Computed values

At the HSE06 hybrid DFT level, Ir4SbAs3S4 [R3, #146] shows an enthalpy of mixing ΔH_mix from the P213 end members IrSbS and IrAsS of 27.29 meV per atom.